When Hf2Zr2TiN5 (Immm) is calculated with PET-OMat-S (machine-learned potential), the lowest optical phonon frequency at Γ (imaginary shown as negative) is 112.0 1/cm. When CdHg3Zn2Te6 (P3m1) is calculated with SevenNet-l3i5 (machine-learned potential), the lowest optical phonon frequency at Γ (imaginary shown as negative) is 16.09 1/cm.